Simulation summary

Al₃Li (R-3m, No. 166), (10-14) face by GGA-PBEsol → work function 3.92 eV
AlIrSi₆ (R-3m, No. 166), (10-14) face by r²SCAN → work function 4.44 eV